Calculated properties

We ran HSE06-D3(BJ)//r2SCAN+rVV10 on the reaction GeCl2(g) + Cl* → GeCl3* (insertion in a surface bond) at a surface Ge atom next to Ge on Si(001) surface with a 2×1 surface unit cell and Cl termination (cell cross-section 2.36 nm² parallel to the surface) (remark: not checked against measurements) and found that its binding energy before reaction (negative if bound) is -0.48 eV and its reaction energy relative to the separated reactants is -0.82 eV.
We ran ωB97M-V//r2SCAN+rVV10 on the reaction Ge2H6(g) + H* → GeH3* + GeH4(g) (exchange with a surface group; the molecule's Ge atom gives one of its own H atoms to the leaving group, and takes the surface's) at a surface Si atom that is rebonded to a step on hydrogen-terminated Si(001)-2×1 surface with SB steps in the rebonded configuration (cell cross-section 4.73 nm² parallel to the surface) (remark: not checked against measurements) and found that its binding energy before reaction (negative if bound) is -0.49 eV, its reaction energy ΔE, separated reactants → separated products is -0.15 eV, its reaction energy from separated reactants to adsorbed products, before desorption is -0.45 eV and its desorption energy of the gaseous product is 0.29 eV.
We ran HSE06-D3(BJ)//r2SCAN+rVV10 on the etch step (*O)3Si(OH) + HF(g) → (*O)3SiF + H2O(g) (HF replacing OH, with a neighbouring group of the surface as the proton's relay) on a-SiO₂, surface OH number density = 4.1 per nm² (initial d(Si–O) = 1.60, 1.63, 1.64, 1.64 Å at one Si site, 1.45 nm² supercell) (remark: not checked against measurements; one patch of a glass that a learned potential made; one site of one small amorphous model; the surface is metastable, as it has a lower form) and found that its initial-state adsorption energy E_ads (negative values indicate binding) is -0.53 eV, its overall reaction energy, separated reactants to separated products is -0.31 eV, its reaction energy from the separated reactants to the adsorbed products, before desorption is -0.43 eV and its product desorption energy is 0.12 eV.
We ran ωB97M-V//r2SCAN+rVV10 on the reaction SiH4(g) + Cl* → H* + SiH3Cl(g) (exchange with a surface group; the two bonds swap partners) at a surface Ge atom on Cl-covered Ge(110) (1.36 nm² cell) (remark: not checked against measurements; includes the strain of a crowded layer) and found that its binding energy before reaction (negative if bound) is -0.20 eV, its reaction energy ΔE, separated reactants → separated products is -0.63 eV, its reaction energy from separated reactants to adsorbed products, before desorption is -0.92 eV and its desorption energy of the gaseous product is 0.29 eV.
When the reaction SiH2Cl2(g) + H* → SiH2Cl* + HCl(g) (exchange with a surface group; the two bonds swap partners) at a surface Si atom on H-covered 4H-SiC(0001) (cell cross-section 0.98 nm² parallel to the surface) is calculated with ωB97M-V//r2SCAN+rVV10 (remark: not checked against measurements), the binding energy before reaction (negative if bound) is -0.26 eV, the reaction energy ΔE, separated reactants → separated products is 1.09 eV, the reaction energy from separated reactants to adsorbed products, before desorption is 0.88 eV and the desorption energy of the gaseous product is 0.21 eV.
When the reaction NH2* + H2S → SH* + NH3 (surface group's replacement) on β-Si3N4(10-10) with 4.5 NH2 and 4.5 NH per nm² (1.32 nm² cell) is calculated with r2SCAN+rVV10 (remark: not checked against measurements), the binding energy before reaction (negative if bound) is -0.44 eV, the reaction energy ΔE, separated reactants → separated products is 0.21 eV, the reaction energy from separated reactants to separated products, best site found is 0.07 eV, the reaction energy from separated reactants to adsorbed products, before desorption is -0.20 eV and the desorption energy of the gaseous product is 0.42 eV.
We ran ωB97M-V//r2SCAN+rVV10 on the ligand transfer F* + AlCl(CH3)2 → CH3* + AlFCl(CH3), which hands CH3 to a top Al atom (originally bonded to 2 O and 2 F) on a-Al₂O₃ with an areal fluorine density of 7.2×10¹⁴ cm⁻² (simulation cell with a 1.11 nm² cross-section parallel to the surface) (remark: not checked against measurements; one patch of a glass that a learned potential made; the surface is metastable, as it has a lower form) and found that its initial-state adsorption energy E_ads (negative values indicate binding) is -1.95 eV, its overall reaction energy, separated reactants to separated products is -0.14 eV, its reaction energy from the separated reactants to the adsorbed products, before desorption is -1.43 eV and its product desorption energy is 1.30 eV.
We ran HSE06-D3(BJ)//r2SCAN+rVV10 on the reaction PH3(g) → PH2* + H* (dissociative adsorption; PH2 goes to the Ge atom and H to the Sn atom) at neighbouring atoms of two dimers in one row (bare Ge and bare Sn) on 2×1 reconstruction of the clean Ge(001) surface (cell cross-section 2.56 nm² parallel to the surface) (remark: not checked against measurements) and found that its binding energy before reaction (negative if bound) is -1.12 eV and its reaction energy relative to the separated reactants is -0.98 eV.
When the reaction OH* + EtSH → SEt* + H2O (surface group's replacement) on hydroxylated m-HfO₂(-111), OH_t = 2.3 nm⁻² and OH_br = 2.3 nm⁻² (t = terminal, br = bridging) (cell cross-section 1.31 nm² parallel to the surface) is calculated with rev-vdW-DF2//r2SCAN+rVV10 (remark: not checked against measurements), the binding energy before reaction (negative if bound) is -0.97 eV, the reaction energy ΔE, separated reactants → separated products is 0.11 eV, the reaction energy from separated reactants to separated products, best site found is -0.10 eV, the reaction energy from separated reactants to adsorbed products, before desorption is -0.84 eV and the desorption energy of the gaseous product is 0.95 eV.
When the etch step CF4(g) → CF3 (on 1 O) + F (on 1 Zr) (CF4 breaking its C-F bond) on pristine monoclinic ZrO₂(-111) (simulation cell with a 1.33 nm² cross-section parallel to the surface) is calculated with rev-vdW-DF2//r2SCAN+rVV10 (remark: not checked against measurements), the initial-state adsorption energy E_ads (negative values indicate binding) is -0.24 eV and the reaction energy from the separated reactants to the product is -1.88 eV.
We ran HSE06-D3(BJ)//r2SCAN+rVV10 on the etch step CF3I(g) → CF3 (on 1 O and 1 Ti) + I (on 1 Ti) (CF3I breaking its C-I bond) on bare (001) face of tetragonal-phase SrTiO₃, terminated by a TiO₂ plane (simulation cell with a 1.21 nm² cross-section parallel to the surface) (remark: not checked against measurements) and found that its initial-state adsorption energy E_ads (negative values indicate binding) is -0.65 eV and its reaction energy from the separated reactants to the product is -2.81 eV.
We ran r2SCAN+rVV10 on the ligand transfer F* + Sn(acac)2 → acac* + SnF(acac), which hands acac to a top Zr atom (originally bonded to 6 F) on (100)-oriented β-ZrF₄ surface (simulation cell with a 1.54 nm² cross-section parallel to the surface) (remark: not checked against measurements) and found that its initial-state adsorption energy E_ads (negative values indicate binding) is -1.77 eV, its overall reaction energy, separated reactants to separated products is -1.22 eV, its reaction energy from the separated reactants to the adsorbed products, before desorption is -2.88 eV, its product desorption energy is 1.66 eV and its reaction energy with the surface in its lowest-energy configuration found, separated reactants to separated products is -1.32 eV.